DFT results

Ag2MgGeS4 in I-42m; r2SCAN meta-GGA; magnetization M 0.00 μB/atom
KNaO in #63; HSE06 hybrid DFT; computed E_gap 2.83 eV
CoCuAl3 in #156; DFT (PBE); formation energy -0.40 eV per atom
CaFe2Cl6 in #162; r2SCAN meta-GGA; computed E_gap 0.91 eV
UW4C4 in #87; r2SCAN meta-GGA; computed E_gap 0.00 eV
NbNCl in #59; HSE06+D3; density ρ 4.76 g/cm^3
CsNiF4 in P4/mmm, transition: Néel; r2SCAN linear response; θ_CW (linear response) -176 K; energy width of the spin-wave dispersion from a linear-response (LR) calculation 103 meV; linear-response magnon speed 29.1 km s⁻¹
CuHgGaSe3 in #20; r2SCAN meta-GGA; density ρ 6.53 g/cm^3; energy relative to competing phases 16 meV per atom; atomisation energy per atom 2.92 eV per atom
stannite Cu2CdSiTe4 in #121; HSEsol; formation energy -0.29 eV per atom
platinum diselenide in #14; r2SCAN+D4; density ρ 8.60 g/cm^3; energy relative to competing phases 109 meV per atom; vs measured: PtSe2 (P-3m1): density 9.53 g/cm³
LiSrScAs2 in #119; HSE06 hybrid DFT; computed minimum direct energy gap 1.23 eV
CsCuSe in #63; HSE06+D3; cell volume per atom 31.9 A^3/atom